We ran HSE06 ΔSCF on r²SCAN geometries on the S_N-Be_Al associate in aluminium nitride (charge 0, atom: Be with 3 N at 1.76 to 1.77 Å and 1 S at 2.12 Å, part of the defect) (remark: such values missed their lab check, which had only other elements) and found that its Be 1s core-level binding energy shift relative to substitutional Be on the Al site in charge state -1 is 0.42 eV.

We ran rev-vdW-DF2 on an ordered monolayer of the carboxylic acid C7HF5O2 (R-COOH → RCOO* + ½ H2, R = pentafluorophenyl) on bare (110)-oriented tungsten surface (coverage 2.83 molecules nm⁻², 1 per surface cell) (remark: a carboxylate has bent over, and binds through its carbon too) and found that its average number of bonds formed with the substrate is 6 per molecule, its mean bond length between adsorbate O and surface W is 2.19 Å and its mean bond length between adsorbate C and surface W is 2.51 Å.

When an isolated 2.92 nm thick (110) slab of platinum dialuminide (#225) (14-layer slab at 300 K, current in the [001] direction) is calculated with PBEsol on rescaled r²SCAN geometries (remark: not checked against measurements), the Sharvin conductance per unit width with EF shifted by -0.2 eV is 27.8 G₀/nm, the Sharvin conductance per unit width with EF shifted by -0.1 eV is 28.0 G₀/nm, the Sharvin conductance per unit width with EF shifted by +0.1 eV is 25.4 G₀/nm and the Sharvin conductance per unit width with EF shifted by +0.2 eV is 27.3 G₀/nm.

We ran HISS on C-site B complexed with H in the vicinity of the interface between SiO2 and basal-plane 4H-SiC (d = 3.8 Å into 4H-SiC, interface 1: SiO2/Si-face 4H-SiC(0001)) (remark: one site in one model; not checked against measurements) and found that its energy required to remove the H atom to a free neutral atom at fixed defect charge 0 is 2.83 eV, its energy required to remove the H atom to a free neutral atom at fixed defect charge -1 is -0.25 eV, its E_bind relative to an isolated H atom (Fermi energy at the 4H-SiC VBM, positive for exothermic binding) is 2.66 eV and its binding energy relative to an isolated H atom with the Fermi level at midgap of 4H-SiC (positive = bound) is 1.84 eV.

We ran transition-state theory on r²SCAN+rVV10 on a single Pt atom adsorbed at an A-type, square-microfaceted step of Ag(111) (remark: this method missed its lab check on barriers; the adatom is metastable, as it's lower once it enters or rearranges the surface) and found that its per-path rate constant for adatom hopping on the terrace at 25 °C is 2.8e+10 s⁻¹ and its per-path rate constant for adatom hopping on the terrace at 100 °C is 6.2e+10 s⁻¹.

When a Ga atom (bonded to 4 O; 3.86 Å from the defect) at an O vacancy holding one H (charge +1; as H on metal; the missing O was bonded to 2 Ga and 2 Zn; nearest metals Ga at 1.8 Å, Ga at 2.1 Å, Zn at 2.4 Å, Zn at 2.4 Å and Zn at 3.5 Å) in amorphous gallium-zinc oxide (1:1 Ga:Zn) is calculated with r2SCAN (remark: such values missed their lab check; a learned potential made the glass), the ⁷¹Ga C_Q is -23.8 MHz and the EFG asymmetry parameter η is 0.49.

We ran RPBE//rev-vdW-DF2 on adsorbed CH3CH2OH on chd-precovered (1.9 nm⁻²) Ru(0001) (1.59 nm² cell, chd: 1,3-cyclohexadiene) (remark: the same calculation in rev-vdW-DF2 missed its lab check on clean surfaces) and found that its E_ads (negative if bound) is 0.24 eV.

We ran RPBE//rev-vdW-DF2 on the reaction ZrI4(gas) + 4 SiH2I2(gas) ⟶ ZrSi2(solid) + 2 SiI2(gas) + 8 HI(gas) (remark: this method missed its lab check, putting depositions too far uphill) and found that its electronic reaction energy ΔEr is 8.02 eV, its free energy change of the reaction at 200 °C, 1 bar of each gas is 4.57 eV, its free energy change of the reaction at 300 °C, 1 bar of each gas is 3.94 eV and its free energy change of the reaction at 400 °C, 1 bar of each gas is 3.31 eV.

We ran r²SCAN+rVV10 on the reaction O-ZnCl* + H2O → O-Zn(OH)* + HCl (co-reactant's ligand exchange; following O-H* + ZnCl2 → O-ZnCl* + HCl; the grafted Zn is bonded to one O and one OH of the surface) on α-cristobalite SiO2(101) with 4.9 single silanols per nm² (1.63 nm² cell) (remark: charges from the smooth valence density) and found that its atoms-in-molecules (Bader) charge on the reacting zinc in the activated complex is 1.33 e and its atoms-in-molecules (Bader) charge on the reacting chlorine in the activated complex is -0.61 e.

We ran rev-vdW-DF2 on ZrCl4 adsorbed on the clean RuO2(110) surface (molecular adsorption, coverage 0.85 nm⁻²) (remark: the same calculation in r2SCAN+rVV10 missed its lab check; partly dissociated, with a bond stretched by over 18%) and found that its adsorption energy E_ads (negative = exothermic) is -3.17 eV.

We ran r2SCAN on the O_i-P_Si associate in beta-trisilicon tetranitride (total magnetic moment 1 μB for q = -2 and 0 μB for q = -3, metastable configuration at q = -2) (remark: it has rearranged away from the named sites; one charge is never the lowest (negative U); such energies were too low in their lab check) and found that its vertical emission energy for radiative capture of an electron by the defect in charge state -2 is 1.07 eV, its E_opt (vertical), electron photoionization to the conduction band from charge -3 is 3.39 eV, its classical (Franck-Condon) emission energy for radiative hole capture at charge -3 is 1.59 eV and its vertical optical ionization energy, hole to the valence band, initial charge state -2 is 3.92 eV.

We ran ωB97M-V//ωB97X-D3(BJ) on the gas-phase reaction BCl3 + HBr → BBrCl2 + HCl and found that its enthalpy of reaction at 298 K is 12.4 kJ mol⁻¹, its ΔG of reaction at 100 °C and 1 bar is 9.1 kJ mol⁻¹, its ΔG of reaction at 200 °C and 1 bar is 8.2 kJ mol⁻¹, its ΔG of reaction at 300 °C and 1 bar is 7.3 kJ mol⁻¹ and its ΔG of reaction at 400 °C and 1 bar is 6.3 kJ mol⁻¹.

We ran r2SCAN on an O atom (bonded to 1 Ga and 3 Zn; 3.25 Å from the defect) at interstitial H (charge -1; as H on metal; nearest metals Zn at 1.7 Å, Zn at 1.7 Å, Zn at 3.1 Å, Zn at 3.1 Å and Zn at 3.3 Å) in amorphous In-Ga-Zn oxide (In:Ga:Zn = 1:3:6) (remark: not checked against measurements; a learned potential made the glass; usually not the lowest form at this charge; without the cell's charged background, about 0.2 eV higher per unit of positive charge; with the core hole its sign may differ) and found that its O 1s binding energy shift in the initial-state approximation, relative to the O mean in the pristine film is -0.57 eV and its initial-state contribution to the O 1s binding energy shift, referenced to the same atom with no defect present is -0.07 eV.

When the substitutional Co-F pair (both on Cu sites) in copper (#225) (108-site supercell, 4.05 Å apart on lattice sites 3.57 Å apart, no shared host neighbours) is calculated with RPBE on rescaled r²SCAN geometries (remark: the same calculation in r2SCAN missed its lab check on indium's pairs in Cu and Ag), the Eb (positive if bound) is -0.023 eV.

We ran PBEsol on HSE06 geometries on the H_i-Sr_Hf associate in monoclinic hafnium(IV) oxide (#14) (charge 0, spin 1/2, about C1 symmetry, nucleus: Hf with 7 O at 1.97 to 2.32 Å, 2.1 Å from the atom with the most spin) (remark: this charge is never the stable one) and found that its Voronoi spin population of the atom is -0.009 electrons.

When a surface O atom (bonded to 3 Al; accepting an H bond from O; 2.9 Å below the adsorbate-free surface's top heavy atom) beside intact adsorbed octafluorocyclobutane on OH-terminated amorphous Al2O3 (7.2 OH nm⁻²) (surface coverage 0.90 nm⁻²) is calculated with r²SCAN on r²SCAN+rVV10 geometries (remark: one small patch, and a learned potential made the glass; the surface is metastable, as it has a lower form; a bond of the surface opens), the ground-state partial charge on O from Bader analysis is -1.63 e and the final-state partial charge on O from Bader analysis, including the charge of the core hole is -0.94 e.